Pd2In2O7 pyrochlore, for T = 600 K by r²SCAN => lattice thermal conductivity 5.6 W/(m K), isotopically pure lattice thermal conductivity 5.6 W/(m K), lattice thermal conductivity in 100 nm grains 3.5 W/(m K), lattice thermal diffusivity 1.6 mm²/s, isochoric heat capacity 3.40 MJ/(m³ K), heat capacity weighted anharmonic linewidth percent of frequency 3.4